First-principles data

## H-transfer step from adsorbed CH₂NH₂ to the Ru(101̄1) surface, CH₂NH₂* → CH₂NH* + H*
RPBE//rev-vdW-DF2 results
remark: not checked against measurements
reaction energy for separately adsorbed reactants and products: -0.44 eV

## N2H4* → 2 NH2* on Cp-precovered Mo(110) (2.3 Cp/nm²), 1.75 nm² cell
rev-vdW-DF2 results
remark: not checked against measurements
reaction energy for separately adsorbed reactants and products: -2.84 eV